Calculated properties

Compound	Space group	Theory	Remark	Formation energy from the elements [eV/atom]
orthorhombic LaAl	#63	HSE06 hybrid DFT	-	-0.5
hexagonal Mo<sub>4</sub>Co<sub>3</sub>	#191	r2SCAN meta-GGA	-	0.1
CsCrVCl6	P312	HSE06 hybrid DFT	-	-1.8
orthorhombic Ti<sub>3</sub>SiO	#63	HSE06 hybrid DFT	doubtful: it includes the strain energy of another functional's geometry	-1.6
rhombohedral CaAg<sub>2</sub>Ga	#166	HSE06 hybrid DFT	doubtful: it includes the strain energy of another functional's geometry	-0.2
V3Ir5	Amm2	MS1	-	-0.6
Ag2CdGeS4	Pna21	r2SCAN+rVV10	-	-0.5
HfTi3As2P2	P3m1	HSE06 hybrid DFT	doubtful: it includes the strain energy of another functional's geometry	-1.3
trigonal ordered Hf<sub>0.75</sub>Ti<sub>0.25</sub>Se<sub>2</sub>	#164	PET-OMAD-S (machine-learned potential)	doubtful: it includes the strain energy of another functional's geometry	-1.3
monoclinic Al<sub>3</sub>GaN<sub>3</sub>P	#6	SevenNet-l3i5 (machine-learned potential)	-	-0.8
tetragonal Co<sub>4</sub>AgAl<sub>5</sub>	#123	PET-OMat-S (machine-learned potential)	-	-0.5
orthorhombic La<sub>4</sub>PtSeS<sub>2</sub>	#74	DFT (PBEsol)	-	-1.8
monoclinic La<sub>8</sub>AgCu<sub>2</sub>	#12	PET-OMAD-S (machine-learned potential)	-	-0.2
rhombohedral Y<sub>2</sub>Pd<sub>6</sub>B	#166	r2SCAN+SOC	doubtful: it includes the strain energy of another functional's geometry	-0.9
monoclinic Sc<sub>6</sub>PAs<sub>5</sub>	#12	r2SCAN meta-GGA	-	-1.6
tetragonal Ti<sub>4</sub>CO	#109	r2SCAN+D3(BJ)	doubtful: it includes the strain energy of another functional's geometry	-1.4